Calculated properties

We ran Pollmann-Büttner model on r2SCAN+rVV10, with the ions' screening on delafossite CuScO2 in R-3m and found that its direct exciton binding energy including phonon screening is 0.0930 eV and its exciton radius for the direct transition with phonon screening is 6.7 Å. We ran perturbation theory for the dielectric response (r2SCAN) on Rb3LuP2 in Ibam and found that its high-frequency dielectric constant ε_∞ used in the polaron model is 4.81. When Sr2Si2I in P6_3/mmc is calculated with r2SCAN+rVV10, the V/N is 28.2 A^3/atom. When RbAgSe in P4/nmm is calculated with r2SCAN meta-GGA, the total magnetic moment per atom is 0.00 μB/atom. When NiPt2Cu in P4/mmm is calculated with r2SCAN meta-GGA, the total magnetic moment per atom is 0.34 μB/atom. When YbYInH2 in I4mm is calculated with r2SCAN meta-GGA, the V/N is 17.6 A^3/atom. We ran r2SCAN meta-GGA on LaCoGe2Si in I4mm and found that its 300 K resistivity of 8-nm-wide square nanowires calculated with the r²SCAN functional is 35.5 uOhm cm. When RbKPdTe2 in Imm2 is calculated with r2SCAN+rVV10, the lowest optical phonon frequency at Γ is 46 1/cm and the frequency of the highest optical mode at the Γ point (LO–TO splitting included) is 203 1/cm.